Simulation summary

Within rev-vdW-DF2, c-C(CHC)CCCHCHCH/Ru(0001) is found to have a sum of net atomic Bader charges over the adsorbate of -1.01 e, an adsorption-induced work function shift Δφ for a surface area of 1.02 nm² per adsorbate of -0.67 eV and a highest harmonic vibrational frequency of the adsorbate of 3087 cm⁻¹.
Within rev-vdW-DF2, atomic H on SiCl-precovered Mo(110) (7.1 SiCl/nm²) (lateral cell area: 1.12 nm²) is found to have a sum of net atomic Bader charges over the adsorbate of -0.39 e, a ΔWF on adsorption of -0.02 eV and a highest harmonic vibrational frequency of the adsorbate of 1136 cm⁻¹.